DFT results

* SrBiO2I (space group Cmcm), -1.5% uniaxial strain along [100]: DFT-PBEsol hole mass (harmonic mean over directions) 1.582 m_e, energy relative to the unstrained cell 1.429 meV/atom, uniaxial stress, positive in tension -1.395 GPa
* ordered W0.5Mo0.5SeTe (space group P-6m2), +2.4% biaxial strain in the (0001) plane, other dimensions held: r2SCAN+rVV10 (remark: doubtful: the gap is so narrow that the bands may be inverted) hole mass (harmonic mean over directions) 0.603 m_e
* Li2SrSiO4 (lithium strontium orthosilicate) (space group P3_121), +3.38% shear strain between [11-20] and [1-100]: mBJ (remark: doubtful) hole mass (harmonic mean over directions) 4.000 m_e
* ordered Zr0.25Ti0.75O2 (space group C222), +2% uniaxial strain along [001], other dimensions held: GFN1-xTB (tight binding) (remark: doubtful) hole mass (harmonic mean over directions) 3.213 m_e
* Li2ZrTeO6 (space group R3), -1.6% biaxial strain in the (0001) plane: r2SCAN+D3(BJ)-ATM+SOC hole mass (harmonic mean over directions) 2.821 m_e, energy relative to the unstrained cell 4.102 meV/atom, mean in-plane stress, positive in tension -3.955 GPa
* AlBiFe2O6 (space group R3): DFT-PBEsol hole mass (harmonic mean over directions) 1.532 m_e, largest spin moment on one atom 3.642 μB
* NaLiTa2O6 (space group R32): DFT-PBEsol hole mass (harmonic mean over directions) 2.352 m_e
* YAlPAs (space group R3m): DFT-PBEsol hole mass (harmonic mean over directions) 0.392 m_e
* α-tungsten(VI) oxide (space group P4/nmm), +1.5% shear strain between [001] and [110]: WC (remark: doubtful) hole mass (harmonic mean over directions) 1.683 m_e
* Au2O3 (auric oxide) (space group Fdd2), +2.4% uniaxial strain along [001], other dimensions held: AM05 hole mass (harmonic mean over directions) 2.305 m_e, energy relative to the unstrained cell 2.015 meV/atom, uniaxial stress, positive in tension 1.946 GPa
* LiS2O2Cl (space group Imm2): PBEsol+D3 hole mass (harmonic mean over directions) 1.345 m_e
* Li2TaNbO6 (space group R3), +0.75% shear strain between [11-20] and [0001]: DFT (LDA) hole mass (harmonic mean over directions) 1.862 m_e
* monoclinic InGaO3 (space group C2/m), +1.6% biaxial strain in the (001) plane: DFT (LDA) (remark: doubtful) hole mass (harmonic mean over directions) 3.760 m_e
* B2NP (space group Cmm2): PBE+D3(BJ) hole mass (harmonic mean over directions) 0.464 m_e
* wurtzite beryllium oxide: DFT-r2SCAN hole mass (harmonic mean over directions) 1.043 m_e
* TiSiO4 (space group Cmmm): DFT (LDA) hole mass (harmonic mean over directions) 1.751 m_e
* ordered Sn0.5Ge0.5Se (space group Pmc2_1), +0.5% biaxial strain in the (001) plane: rev-vdW-DF2 hole mass (harmonic mean over directions) 0.377 m_e, energy relative to the unstrained cell 0.264 meV/atom, mean in-plane stress, positive in tension 0.398 GPa
* Mg2Cd2ZnHgTe6 (space group P1): DFT-r2SCAN hole mass (harmonic mean over directions) 0.268 m_e, energy relative to the C2 order with 50% unlike pairs 0.263 meV/atom
* Ti5SiN8 (space group F-43m), -1% biaxial strain in the (001) plane: DFT-PBEsol hole mass (harmonic mean over directions) 0.566 m_e
* MgSe2O5 (magnesium diselenite) (space group C2/c): PBE+D3(BJ) hole mass (harmonic mean over directions) 1.946 m_e
* gray selenium (Se), +2.25% shear strain between [1-100] and [0001]: PBE+D3(BJ) hole mass (harmonic mean over directions) 0.208 m_e, energy relative to the unstrained cell 1.449 meV/atom, shear stress 0.840 GPa [measured: unstrained Se (trigonal, P3121): hole mass = 1.4 m_e (density-of-states)]
* CdSnO3 (cadmium metastannate) (space group R32): DFT-PBE (remark: doubtful) hole mass (harmonic mean over directions) 1.705 m_e
* RbInS2 (space group I4/mcm): DFT-r2SCAN hole mass (harmonic mean over directions) 0.830 m_e
* HfSnSeS3, free-standing 2D crystal: DFT-PBE (remark: doubtful: the gap is so narrow that the bands may be inverted) hole mass (harmonic mean over directions) 0.422 m_e